* AlNbO4 (I-4m2, #119), O(i)^{0} center, vs. pure elements, 30 atoms/cell: MACE-MPA-0 (machine-learned potential) defect formation energy 1.61 eV
* hcp Cu, Cu(i)^{0} center, vs. pure elements, 36 atoms/cell: PBEsol (remark: doubtful) defect formation energy 4.24 eV
* ordered NaCl0.5Br0.5 (R-3m, #166), Cl(Br)^{0} center, vs. pure elements, 28 atoms/cell: PET-OMat-S+D3(BJ) (machine-learned potential) defect formation energy -0.49 eV
* ordered AlP0.5As0.5 (Cm, #8), v(P)^{0} center (site 1 of 3), vs. pure elements, 36 atoms/cell: SevenNet-0 (machine-learned potential) defect formation energy 3.83 eV
* Ru3IrO8 (C2/m), neutral Ru vacancy (site 2 of 2), 24-atom cell, from the pure elements: PBEsol defect formation energy 4.00 eV
* CaSO4 (Pmn21, #31), v(Ca)^{0} center, vs. pure elements, 24 atoms/cell: vdW-DF-cx (remark: doubtful: it includes the strain energy of another functional's geometry) defect formation energy 11.30 eV
* In2GaAl3P6 (Cm), neutral P vacancy (site 4 of 4), 36-atom cell, from the pure elements: PBE defect formation energy 2.79 eV
* WMoGeSi3 (P4mm, #99), Ge(Mo)^{0} center, vs. pure elements, 24 atoms/cell: PBE defect formation energy 5.12 eV